Simulation summary

| formula | case | theory | remark | relative energy E_rel (bulk P42/mnm rutile = 0) [meV per cation] |
|---|---|---|---|---|
| free-standing rutile (P42/mnm) TiO2(001) slab with 7 cation layers | without adsorbed species | r2SCAN+rVV10 | not checked against measurements; these methods wrongly put other TiO2 phases below rutile | 714.1 |